formula & symmetry & functional & remark & highest zone-center phonon frequency [cm-1] \\
\hline
In$_{2}$AlF$_{9}$ & P321 & r²SCAN & without LO-TO splitting & 687 \\